DFT results

According to r2SCAN meta-GGA, NbNi (space group Pmma) has a near-Fermi-level density of states (DOS, window half-width ≈ 0.4 eV) of 0.947 states/eV per atom.

According to DFT (PBEsol), IrSiP (space group Pmn2₁, #31) has an elastic-constant Debye temperature TD of 492.0 K.

At the AM05 level, Sc2B (space group Fd-3m) shows a calculated E_gap of 0.00 eV.

According to r2SCAN meta-GGA, Ta2NbMo3 (space group R-3m) has a ΔEf of 0.02 eV per atom.

At the r2SCAN meta-GGA level, Ir₄CoPtNi₂ (space group P-4m2, #115) (superlattice with a 1 + 1 repeat) shows a near-Fermi-level density of states (DOS, window half-width ≈ 0.4 eV) of 1.175 states/eV per atom.

According to DFT-LDA, AgGa₂S₃Br (space group Cm, #8) has a calculated E_gap of 1.10 eV.

At the HSE06 hybrid DFT level, CrMoB (space group P4/nbm) (2 + 2 superlattice) shows a near-Fermi-level density of states (DOS, window half-width ≈ 0.4 eV) of 0.508 states/eV per atom.

According to rev-vdW-DF2, HfI₂Cl (space group Ama2, #40) has a ΔEf of -1.40 eV per atom.

At the DFT-LDA level, BaSiGe (space group P2/m) (1 + 1 superlattice) (remark: doubtful: it includes the strain energy of another functional's geometry) shows a ΔEf of -0.49 eV per atom.

At the DFT (PBEsol) level, NbCu₂ (space group Fd-3m, #227) shows a ΔEf of 0.10 eV per atom.

According to SevenNet-0 (machine-learned potential), HfFeAg₄ (space group F-43m, #216) has an incompressibility of 135 GPa.

According to r2SCAN meta-GGA, HfNiAuAl (space group P-3m1, #164) has a ΔEf of -0.63 eV per atom.